Calculated properties

As-doped Cu at 750 K | r2SCAN | segregation free energy at grain boundaries (ΔF_seg): -0.595 eV | lowest site segregation energy ΔE_seg: -0.862 eV | volume change per dissolved impurity atom: 5.12 Å^3
La on SiGe(110) | r2SCAN | interface energy: -2.75 J/m2